a Ga dangling bond (backed by two As and one O) with Mg in place of the Ga near the interface of Al2O3 on Ga-terminated GaAs(001), 0.7 Å into the GaAs from interface 1, the upper cation-terminated (001) face of GaAs against Al2O3 | TASK (remark: one site in one model; one charge is only metastable; the defect moves or rebonds away from this site; the same calculation in HSE06 missed its lab check) | +2/+1 trap level above the GaAs valence band edge -0.13 eV | +2/0 trap level above the GaAs valence band edge -0.38 eV | +1/0 trap level above the GaAs valence band edge -0.64 eV
a Ga dangling bond (backed by three As) near the interface of HfO2 on GaAs(110), 0.9 Å into the GaAs from interface 2, the lower (110) face of GaAs against HfO2 | HISS (remark: one site in one model; the same calculation in HSE06 failed its lab check on Si and SiC) | +1/0 trap level above the GaAs valence band edge 1.32 eV | 0/-1 trap level above the GaAs valence band edge 1.41 eV